Computed values

Formula; Space group; Method; Result
LaMg5; Cmmm; r²SCAN; "nearest-neighbour Mg–Mg distance 3.05 Å; distance between the nearest lanthanum and magnesium atoms 3.31 Å"
ScHfFe2; P4/mmm; r²SCAN; density of states at the Fermi energy 0.76 per eV per atom
PbNiPuO6; P-31c; r²SCAN+U; "modulus of the Ni atomic spin moment with SO coupling 1.62 μ_B; modulus of the Pu atomic spin moment with SO coupling 1.24 μ_B"
C10H16ClN; P21; r²SCAN+rVV10; "abs(CQ) for Cl 4.80 MHz; frequency of the uppermost Cl NQR line 2.45 MHz"
VW3(PO4)6; P1; r²SCAN+U; "hull distance 3 meV atom⁻¹; calculated density 4.17 g cm⁻³"
La6As2P3S; C2/m; r²SCAN+rVV10; "shear elastic modulus 47.0 GPa; elastic modulus (E) 117 GPa; Poisson ratio 0.25; calculated density 5.51 g cm⁻³; bulk modulus (K) 77.7 GPa; universal elastic anisotropy index 0.84"
AgGaGe2Se6; Cc; r²SCAN+rVV10; volume per atom 26 A^3/atom
Ra2NpO2(PO4)2; C2/m; r²SCAN; "hull distance 0.0 meV atom⁻¹; cohesion energy 5.85 eV per atom; calculated density 6.11 g cm⁻³; E_form (SOC) -3.022 eV per atom"
Y2Zn3; Immm; r²SCAN; volume per atom 21 A^3/atom
La2Ti3O9; P-1; r²SCAN; "per-atom electron population of the occupied La(5d) states 1.1; occupied La 5d band centre relative to the VBM -2.29 eV; per-atom electron population of the occupied La(4f) states 0.2; occupied La 4f band centre relative to the VBM -1.30 eV; per-atom electron population of the occupied Ti(3d) states 2.0; occupied Ti 3d band centre relative to the VBM -2.76 eV"
TiMnRuSn; I-4m2; r²SCAN; "abs(CQ) for Mn 5.03 MHz; frequency of the uppermost Mn NQR line 1.51 MHz; EFG tensor eigenvalue Vzz for Ru 0.068 ×10²¹ V/m²; EFG asymmetry parameter η at the Ru site 0.00; abs(CQ) for Ru 0.756 MHz; frequency of the uppermost Ru NQR line 0.227 MHz"
Sr2Ag6Zn3; R-3c; r²SCAN; "imaginary part of the interband dielectric function at 0.5 eV 77; imaginary part of the interband dielectric function at 0.75 eV 46; imaginary part of the interband dielectric function at 1 eV 28; imaginary part of the interband dielectric function at 1.25 eV 24; imaginary part of the interband dielectric function at 1.5 eV 21; imaginary part of the interband dielectric function at 2 eV 12"